Calculated properties

V4SiC3 in P63/mmc by r²SCAN -> net moment 0.00 μB/atom
ZrMnIr in Imma by r²SCAN -> energy of formation -0.71 eV/atom
MgHg2CdTe4 in I-42m by r²SCAN -> lattice thermal conductivity in its best direction at 300 K by the Boltzmann equation in r2SCAN 0.89 W/(m K)
HfTi2N in Cmmm by r²SCAN -> plasma energy in r2SCAN 3.59 eV, resistivity at 300 K of a square wire 8 nm wide in r2SCAN 34.4 μΩ cm, phonon-limited resistivity at 77 K by Ziman's formula in r2SCAN 2.34 μΩ cm, Drude lifetime of the electrons at 300 K in r2SCAN 17.9 fs, rise of the phonon-limited resistivity with temperature at 300 K in r2SCAN 0.419 % per K, ratio of the highest to the lowest resistivity by direction in r2SCAN 1.67
CuMn2(PO4)2 in P-1 by r²SCAN+U (remark: without scattering by spins) -> lattice thermal conductivity along a at 300 K by the Boltzmann equation in r2SCAN+U 7.84 W/(m K), lattice thermal conductivity along b at 300 K by the Boltzmann equation in r2SCAN+U 7.16 W/(m K), lattice thermal conductivity along c at 300 K by the Boltzmann equation in r2SCAN+U 6.51 W/(m K), lattice thermal conductivity in its best direction at 300 K by the Boltzmann equation in r2SCAN+U 8.38 W/(m K), mean lattice thermal conductivity with one isotope of each element at 300 K by the Boltzmann equation in r2SCAN+U 6.97 W/(m K)
CuZn2GaTe4 in I-42m by r²SCAN+rVV10 -> density 5.85 g/cm³, energy above competing phases 5 meV/atom, cohesive energy 2.99 eV/atom
KNb4O4F2 in P4/mmm by r²SCAN -> bulk modulus 144 GPa
CaAl9ZrO15(BO3) in P63/m, temperature: 300, mass of: Zr, mass: 178.5 by Boltzmann equation in r²SCAN, with Zr's mass set to 178.5 -> mean lattice thermal conductivity at 300 K by the Boltzmann equation in r2SCAN, with one element's mass changed 5.40 W/(m K), lattice thermal conductivity in its best direction at 300 K by the Boltzmann equation in r2SCAN, with one element's mass changed 7.15 W/(m K), lattice thermal conductivity in its worst direction at 300 K by the Boltzmann equation in r2SCAN, with one element's mass changed 4.52 W/(m K), ratio of the best direction's lattice thermal conductivity to the worst's at 300 K by the Boltzmann equation in r2SCAN, with one element's mass changed 1.58, mean lattice thermal conductivity with one isotope of each element at 300 K by the Boltzmann equation in r2SCAN, with one element's mass changed 5.52 W/(m K), mean width of the phonons, as a share of their frequency, at 300 K by the Boltzmann equation in r2SCAN, with one element's mass changed 1.28 %
Cu2SiS3 in Cmc21 by B3LYP -> volume 18.8 Å³/atom
Ag2InGaS4 in I-4 by HSE06 with independent particles, at long wavelengths -> long-wave birefringence by independent particles on HSE06's bands 0.029, long-wave refractive index by independent particles on HSE06's bands 2.35
(100)-oriented Li8SrAl4 surface in I4/mmm by r²SCAN -> surface energy 0.75 J/m2
(100)-oriented Zr6ZnIn5 surface in Cmmm by r²SCAN -> work function 3.90 eV
In2TeSe in R3m by HSEsol -> net moment 0.00 μB/atom
(131)-oriented Fe5Ir surface in Cmmm by r²SCAN -> work function 4.90 eV
HfZr2Zn in Cmcm by r²SCAN -> density 8.49 g/cm³, energy above competing phases 82 meV/atom, cohesive energy 4.89 eV/atom, states at Fermi level 1.14 per eV per atom
NaRa3Ti5Ta3O21 in Cmc21 by r²SCAN -> net moment 0.00 μB/atom